Calculated properties

HSE06 predicts that normal Si-Si bond near the interface between Si(001) and Si4O5N2 (0.1 Å into the amorphous Si4O5N2 from interface 2, total charge +1, reaction: Si-H-Si → Si-Si + H on a nearby anion) (remark: one path at one site in one model; an end point may not be fully relaxed; more than one step, with one saddle converged; the products have a lower arrangement; not checked against measurements) has an Ea,rev of 1.00 eV. HISS predicts that a C dangling bond (backed by three Si, a C adatom over a second-layer C) near the interface of nitrided SiO2 on the polar faces of 4H-SiC (0.5 Å into the amorphous SiO2 from interface 1, the Si face, (0001), of 4H-SiC against nitrided SiO2, total charge +1, reaction: C-H + H on an anion → bare C + H2) (remark: one path at one site in one model; the bonds that change differ from those named; an end point may not be fully relaxed; more than one step, with one saddle converged; the same calculation in HSE06 missed its lab check) has an Ea,rev of 1.05 eV. rev-vdW-DF2//r2SCAN+rVV10 predicts that the etch step NF3(g) → F (on 1 Ti) + NF2 (on 1 Ti), where the NF2 is held only through its F, with no bond from its N to the surface (NF3 breaking its N-F bond) on bare tetragonal SrTiO3(001), TiO2-ended (1.21 nm² cell) (remark: not checked against measurements; a far lower form of the product probably exists; its electronic state is in doubt) has a reverse reaction barrier of 0.99 eV. HISS gives vacant O site near the boundary between non-crystalline HfO2 and non-crystalline SiO2 (1.2 Å into the amorphous HfO2 from interface 1, total charge +1, reaction: H in the O vacancy → the vacancy + H on a nearby anion) (remark: one path at one site in one model; the products have a lower arrangement; not checked against measurements) an Ea,rev of 0.22 eV and an energy of reaction (final minus initial state) of 2.96 eV. HSE06-D3(BJ)//r2SCAN+rVV10 gives the reaction N-H* + MoF6 → N-MoF5* + HF (first ligand exchange) on β-Si3N4(0001) with 6.0 NH2 and 6.0 NH per nm² (1.50 nm² cell) (remark: r2SCAN+rVV10 missed its lab check on barriers; a lower path may exist; other bonds change too) a barrier for the back reaction of the adsorbed products of 1.33 eV. RPBE//r2SCAN+rVV10 predicts that the reaction CH3* + H* → CH4(g) (recombinative desorption) at two neighbouring atoms of a step's edge (Si-CH3 and Si-H) on otherwise hydrogen-terminated Si(001) 2x1 surface with non-rebonded SB-type steps (4.73 nm² cell) (remark: r2SCAN+rVV10 missed its lab check on barriers; a spin crossing wasn't calculated; a state with two lone dangling bonds may have a lower, spin-polarized form; its electronic state is in doubt) has a barrier for the back reaction of the adsorbed products of 1.34 eV. HISS predicts that an In dangling bond (backed by two P and one O) near the interface of HfO2 on In-terminated InP(001) (0.9 Å into the InP from interface 2, the lower cation-terminated (001) face of InP against HfO2, total charge +1, reaction: In-H + H in a bond of the channel → bare In + H2) (remark: one path at one site in one model; the bonds that change differ from those named; the products have a lower arrangement; not checked against measurements) has an Ea,rev of 1.35 eV. HSE06 predicts that a Si dangling bond (backed by three Si) near the interface of SiO2 on Si0.75Ge0.25(001) strained to Si (0.8 Å into the Si0.75Ge0.25 from interface 2, total charge 0, reaction: Si• + H2 → Si-H + H) (remark: one path at one site in one model; the released atom ends up bonded, not free; an end point may not be fully relaxed; the path dips below its end; this method missed its lab check) has an Ea,rev of 0.86 eV and an energy of reaction (final minus initial state) of 0.23 eV. HSE06-D3(BJ)//r2SCAN+rVV10 predicts that the etch step *GaCl + *N + HF(g) + HF(g) → *GaCl-F + *N-H + HF(g) (HF splitting its H-F bond over GaCl and N, with a second HF as the proton's relay) on GaN(0001), with three Cl for every four top Ga atoms (at a site where one N atom starts bonded to Ga at 1.93, Ga at 1.94, Ga at 1.95, Ga at 1.98 Å, 1.05 nm² cell) (remark: not checked against measurements; a higher saddle may lie on the way; other bonds change too; the polar slab has an unscreened field; the product isn't quite the equation's; the saddle covers only a later part of the step; the saddle covers only part of the step) has a backward barrier from an intermediate of 0.77 eV. HISS gives V_O near the interface of orthorhombic Hf0.5Zr0.5O2 with its (100) face on amorphous Al2O3 (0.0 Å into the amorphous Al2O3 from interface 1, total charge +1, reaction: H in the O vacancy → the vacancy + H on a nearby anion) (remark: one path at one site in one model; the products have a lower arrangement; not checked against measurements) an Ea,rev of 0.16 eV and an energy of reaction (final minus initial state) of 2.83 eV. r2SCAN+rVV10 gives the etch step *RuO + *Cl → RuOCl(g) (the Ru is an adatom, and takes Cl from the terrace) on Ru(0001) with 4.0 Cl per nm² on its terrace (1.01 nm² cell) (remark: not checked against measurements; a higher saddle may lie on the way; the product is barely a minimum) an ETS − E_products(ads) of 0.01 eV. HISS gives model 2 of the a-SiO2/a-InGaZnO4 interface with a nearby oxygen vacancy (0.5 Å into the amorphous SiO2 from interface 2, total charge +2, reaction: H in the O vacancy + H on a nearby anion → the vacancy + H2) (remark: one path at one site in one model; not checked against measurements) an Ea,rev of 0.58 eV. r²SCAN gives a Si dangling bond (backed by two Si and one O) near the interface of SiO2 on Si(001) (model 3) (0.7 Å into the Si from interface 2, total charge +1, reaction: Si-H → bare Si + H in a nearby bond) (remark: one path at one site in one model; the same calculation in HSE06 missed its lab check) an Ea,rev of 0.71 eV. r2SCAN+rVV10 gives vacant O site near the boundary between non-crystalline HfO2 and non-crystalline InGaZn4O7 (0.8 Å into the amorphous HfO2 from interface 2, total charge 0, reaction: the O vacancy + H2 → 2 H on its cations) (remark: one path at one site in one model; not checked against measurements) an Ea,rev of 0.87 eV. r²SCAN predicts that a Ge DB backed by three Ge atoms near the Ge(001)/GeO2 interface (1.5 Å into the Ge from interface 2, total charge +1, reaction: Ge-H → bare Ge + H in a nearby bond) (remark: one path at one site in one model; more than one step, with one saddle converged; the products have a lower arrangement; a carrier stays in the bands, so the reacting atoms have another charge; not checked against measurements) has an Ea,rev of 0.49 eV. RPBE gives an As dangling bond with mixed Al/Ga/In back bonds (one of each) near the As-terminated In0.5Ga0.5As(001)/Al2O3 interface (1.0 Å into the In0.5Ga0.5As from interface 2, the lower As-terminated (001) face of In0.5Ga0.5As against Al2O3, total charge 0, reaction: As• + H2 → As-H + H) (remark: one path at one site in one model; the released atom ends up bonded, not free; the end is hardly a minimum; no saddle lies above both ends; not checked against measurements) an Ea,rev of 0.00 eV. HSE06 gives normal O site near the interface of an amorphous HfO2 film on amorphous In3GaZn2O8 (3.9 Å into the amorphous In3GaZn2O8 from interface 2, total charge +1, reaction: O-H → H on another O, sought towards the channel's middle) (remark: one path at one site in one model; the products have a lower arrangement; not checked against measurements) an Ea,rev of 1.09 eV and an energy of reaction (final minus initial state) of -0.87 eV. HSE06-D3(BJ)//r2SCAN+rVV10 with a ωB97M-V cluster correction predicts that the etch step (*Si)SiF3 + HF(g) + H2O(g) → *SiH + H2O(g) + SiF4(g) (HF breaking the last Si-Si back bond, with H2O as the proton's relay; once the site has reacted with 2 HF) on Si0.5Ge0.5(100)-(2×1):H (one H per dimer atom) (at the Si that starts bonded to F at 1.58, F at 1.59, F at 1.59 and Si at 2.33 Å, whose 2.33 Å bond breaks, 1.22 nm² cell) (remark: r2SCAN+rVV10 missed its lab check on barriers; a higher saddle may lie on the way; may include the relief of strain in an etched pit; one random arrangement of the alloy; the saddle covers only a later part of the step; the saddle covers only part of the step) has a transition-state energy relative to the adsorbed products of 2.98 eV. r²SCAN gives an In dangling bond (backed by two P and one O) near the interface of Al2O3 on In-terminated InP(001) (0.5 Å into the InP from interface 1, the upper cation-terminated (001) face of InP against Al2O3, total charge +1, reaction: In-H + H in a bond of the channel → bare In + H2) (remark: one path at one site in one model; the bonds that change differ from those named; an end point may not be fully relaxed; not checked against measurements) an Ea,rev of 1.10 eV. rev-vdW-DF2//r2SCAN+rVV10 gives the etch step *AlF2 + *O + HF(g) + H2O(g) → *AlF2-F + *O-H + H2O(g) (HF splitting its H-F bond over AlF2 and O, with H2O as the proton's relay) on amorphous Al2O3 with an areal fluorine density of 7.2 atoms/nm² (at a site with one Al that starts bonded to F at 1.65, F at 1.72, O at 1.79 and O at 1.82 Å, 1.11 nm² cell) (remark: not checked against measurements; a higher saddle may lie on the way; one patch of a glass that a learned potential made; one site of one small amorphous model; other bonds change too; the barrier may be largely the molecule's release from another site; the saddle covers only a later part of the step; the saddle covers only part of the step; the surface is metastable, as it has a lower form) a ΔE‡_rev (from an intermediate) of 0.44 eV. r²SCAN gives a Ga dangling bond (two As and one O neighbours) near the interface of Al2O3 on Ga-terminated GaAs(001) (0.5 Å into the GaAs from interface 2, the lower cation-terminated (001) face of GaAs against Al2O3, total charge 0, reaction: Ga• + H2O → Ga-OH + H) (remark: one path at one site in one model; the released atom ends up bonded, not free; the products have a lower arrangement; not checked against measurements) an Ea,rev of 0.51 eV. RPBE gives vacant O site near the boundary between non-crystalline HfO2 and non-crystalline InGa3Zn2O8 (5.5 Å into the amorphous HfO2 from interface 2, total charge 0, reaction: the O vacancy + H2 → 2 H on its cations) (remark: one path at one site in one model; the H2 is bound to the site; may include a change elsewhere in the stack; more than one step, with one saddle converged; a lower spin state wasn't relaxed; not checked against measurements) an Ea,rev of 1.86 eV. LC-ωPBE gives a Si_3≡Si• defect near the interface of the HfO2/SiO2/Si(001) stack (0.6 Å into the Si from interface 4, the lower (001) face of Si against SiO2, total charge 0, reaction: Si• + H2 → Si-H + H) (remark: one path at one site in one model; the released atom ends up bonded, not free; an end point may not be fully relaxed; more than one step, with one saddle converged; the path dips below its end; the same calculation in HSE06 missed its lab check) an Ea,rev of 0.63 eV. HISS predicts that dangling bond on a silicon atom with two Si and one O nearest neighbors, in the vicinity of the Al2O3/Si(001) interface (0.6 Å into the Si from interface 1, the upper (001) face of Si against Al2O3, total charge +1, reaction: Si-H + H in a bond of the channel → bare Si + H2) (remark: one path at one site in one model; an end point may not be fully relaxed; more than one step, with one saddle converged; the path dips below its end; the same calculation in HSE06 missed its lab check) has an Ea,rev of 0.74 eV.